Crystal, System, Functional, ⟨d(Be–N)⟩ over 3 N neighbors of the defect Be [angstrom], Total spin magnetic moment [Bohr magnetons]
hexagonal GaN, "pair made of a Be-on-Ga substitution and a Sc-on-Ga substitution, charge 0, Cs symmetry", DFT-r2SCAN, 1.694, 1